{"compound": "B–F bond cleavage in [B(OH)3-F]⁻ by OH⁻ in aqueous solution", "system": "dissociative reaction path, 1 M etchant, 3 added explicit waters", "method": "r2SCAN-D4/SMD//B3LYP-D4", "remark": "this method missed its lab check; the change with temperature is unreliable; continuum solvation is poor at so high a charge", "per-bond log10 TST rate (rate in s⁻¹) for 1 M etchant at T = 80 °C": 4.4}